GGA-PBEsol gives the neutral v_O defect (site 2 of 4) in BaLaNiBiO₆ (space group #8) (30-atom supercell, elemental reference states) a defect formation energy of 1.32 eV.

HSE gives the Ag_Cu defect in VCuGa₂ (space group #123) (1 of 8 replaced) a density of states within about 0.4 eV of the Fermi level of 0.235 states/eV per atom.